First-principles data

Hf3Ir3GaGe2 in P-62m, (10-10) surface, 5.6 Å film by HSE06 (remark: doubtful: it includes the strain energy of another functional's geometry) → surface energy 2.72 J/m2
(10-10) MnFrBr3 surface in P63/mmc, No. 194, 13.2 Å thin film by HSE06 (remark: not the ground state) → surface energy 0.08 J/m2
(110) Al2RhNb surface in P4/mmm, No. 123, 6.2 Å thin film by LDA (remark: doubtful: it includes the strain energy of another functional's geometry) → surface energy 2.23 J/m2
Cd5S3SeTe in Imm2, (100) surface, 8.5 Å film by PBEsol → surface energy 0.34 J/m2
(101) CoCr2 surface in I4/mmm, No. 139, 9.4 Å thin film by LDA (remark: doubtful: it includes the strain energy of another functional's geometry) → surface energy 3.67 J/m2
(001) Ag5AuY6 surface in P2/m, No. 10, 22.8 Å thin film by HSE06 (remark: doubtful: it includes the strain energy of another functional's geometry) → surface energy 1.08 J/m2
PtNi5 in P-3m1, (10-10) surface, 8.9 Å film by r2SCAN → surface energy 2.10 J/m2
(11-20) NiSrTeO6 surface in P312, No. 149, 10.0 Å thin film by PBEsol+U (remark: doubtful: it includes the strain energy of another functional's geometry) → surface energy 1.36 J/m2
Co4Zn in I4/m, (101) surface, 8.9 Å film by r2SCAN → surface energy 2.49 J/m2
(010) HgMg2Se3 surface in Cc, No. 9, 12.7 Å thin film by rev-vdW-DF2 (remark: doubtful: it includes the strain energy of another functional's geometry) → surface energy 0.44 J/m2
Ga2SnTe in I-42d, (110) surface, 13.1 Å film by PET-OMat-S (machine-learned potential) → surface energy 0.36 J/m2
(100) YSrSe2F surface in P4/nmm, No. 129, 6.1 Å thin film by HSE06 (remark: doubtful: it includes the strain energy of another functional's geometry) → surface energy 0.81 J/m2
Ta5W4Cu in P4/mmm, (110) surface, 9.1 Å film by EAM (force field) → surface energy 2.18 J/m2
(110) BiMnO4 surface in I41/amd, No. 141, 10.2 Å thin film by LDA (remark: doubtful: it includes the strain energy of another functional's geometry) → surface energy 0.58 J/m2
(100) BiKO2 surface in C2/c, No. 15, 9.6 Å thin film by LDA → surface energy 0.73 J/m2
Bi2SSe2 in Pnma, (001) surface, 11.5 Å film by HISS (remark: doubtful: it includes the strain energy of another functional's geometry) → surface energy 0.22 J/m2
(010) In5As2Sb3 surface in Cm, No. 8, 6.7 Å thin film by PBEsol → surface energy 0.49 J/m2
(110) ZnRu5Ta4 surface in P4/mmm, No. 123, 6.7 Å thin film by PBEsol → surface energy 2.43 J/m2
(110) RuCrNbTa surface in P4mm, No. 99, 8.7 Å thin film by MACE-MPA-0 (machine-learned potential) → surface energy 2.18 J/m2
(010) AlCuNi surface in Cmcm, No. 63, 11.7 Å thin film by HSE06 (remark: doubtful: it includes the strain energy of another functional's geometry) → surface energy 2.07 J/m2
(010) SnPb4SSe4 surface in C2/m, No. 12, 4.3 Å thin film by MACE-MPA-0 (machine-learned potential) → surface energy 0.15 J/m2
(11-20) CrTl2NaCl6 surface in P-3m1, No. 164, 6.9 Å thin film by r²SCAN+rVV10 (remark: doubtful: it includes the strain energy of another functional's geometry) → surface energy 0.18 J/m2
(11-20) Zn2Hg2MgTe5 surface in R3m, No. 160, 6.7 Å thin film by HSE06 → surface energy 0.23 J/m2
MoCr in Cmmm, (010) surface, 12.8 Å film by optB86b-vdW (remark: doubtful: it includes the strain energy of another functional's geometry) → surface energy 3.08 J/m2
(010) SnCdPb3Te5 surface in Cm, No. 8, 4.5 Å thin film by HISS (remark: doubtful: it includes the strain energy of another functional's geometry) → surface energy 0.14 J/m2
(001) Ga3CoHf3 surface in C2/m, No. 12, 12.4 Å thin film by PET-OMat-S (machine-learned potential) → surface energy 1.85 J/m2
Ti2Co3Al in Cmmm, (100) surface, 8.2 Å film by PBEsol → surface energy 2.15 J/m2
NaLi4NBr2 in R-3m, (11-20) surface, 3.8 Å film by PBEsol → surface energy 0.27 J/m2
(010) AgW7 surface in Cmmm, No. 65, 8.9 Å thin film by r2SCAN → surface energy 3.06 J/m2
(001) AgPt2 surface in P21/m, No. 11, 8.3 Å thin film by r2SCAN → surface energy 1.54 J/m2
(010) Al3Ga3Sb2PAs3 surface in Cm, No. 8, 6.1 Å thin film by PET-OMat-S (machine-learned potential) → surface energy 0.58 J/m2
(010) TiZrGe2O8 surface in Cmm2, No. 35, 9.8 Å thin film by r2SCAN → surface energy 0.99 J/m2